First-principles data

cubic Mg$_2$S$_4$Sn (space group No. 227) by HSE06 hybrid DFT → calculated bandgap 1.55 eV; vs measured: Mg2S4Sn (orthorhombic, Pnma): band gap = 2.05 eV (approximate)
tetragonal CoFeMn$_2$N$_4$ (space group No. 82) by SevenNet-0 (machine-learned potential) → elastic stiffness coefficient c$_{44}$ 23.27 GPa, ν (Hill average) 0.452, v$_L$ (polycrystal) 6.776 km/s, isotropic aggregate V$_S$ 2.003 km/s, elastic Debye temperature θ$_D$ 318.6 K
monoclinic Al$_2$GaN$_4$Sc (space group No. 12) by r2SCAN meta-GGA → volume per atom 9.4 A^3/atom
LiAg4Zn4 (space group I4/mmm) by r2SCAN meta-GGA → elastic stiffness coefficient c$_{33}$ 118.0 GPa, elastic stiffness coefficient c$_{44}$ 51.83 GPa, ν (Hill average) 0.358, v$_L$ (polycrystal) 3.895 km/s, isotropic aggregate V$_S$ 1.833 km/s, elastic Debye temperature θ$_D$ 247.2 K